DFT results

Formula, Case, Method, Remark, (+2/+1) charge transition level above the VBM of amorphous La2O3 [eV], (+1/0) charge transition level above the VBM of amorphous La2O3 [eV]
V_O with 2 added H near the a-La2O3/a-SiO2 interface, "in the amorphous La2O3, 1.8 Å away from interface 1", HISS, one site in one model; a metastable level in HSE06; includes a wider rearrangement of the stack; the same calculation in HSE06 missed its lab check, 4.50, 3.22